First-principles data

crystal & system & functional & remark & log10 of the prefactor in s⁻¹ (including the zero-point term, 900 °C) \\
\hline
hydrogenated amorphous silicon carbide (SiC:H) with 42% H (modelled as Si40C44H60) & reaction Si-C + HCl → Si-Cl + H-C of one molecule with one Si-C bond, at one 1.88 Å bond picked for a low transition state, with the attacked Si bonded to 3 C and 1 Si, and the leaving C to 2 H and 2 Si at angles of 111°, 111° and 112° to the bond & transition-state theory on r2SCAN+rVV10 & not checked against measurements; the glass is a bond-switching model; no tunnelling or back reaction & 12.5 \\